- ordered Al<sub>0.5</sub>In<sub>0.25</sub>Ga<sub>0.25</sub>Te<sub>0.25</sub>Se<sub>0.75</sub> (No. 6): rev-vdW-DF2 ΔE<sub>f</sub> -0.54 eV atom⁻¹
- intermetallic LaAuAl<sub>5</sub>Ga (No. 99): PET-OMAD-S (machine-learned potential) B<sub>0</sub> 78 GPa
- ordered Hf<sub>0.5</sub>Ti<sub>0.5</sub>TaO<sub>4</sub> (No. 8), F dopant on an O site (FO) (site 4 of 8), sublattice concentration 1/24: r2SCAN+SOC DOS within ~0.4 eV of E<sub>F</sub> 0.139 states/eV per atom
- NaTlO<sub>2</sub> (sodium thallium oxide) (No. 141), (101) surface, 4.3 Å slab: OFR2 (remark: doubtful: it includes the strain energy of another functional's geometry) surface energy per unit area 0.54 J m⁻²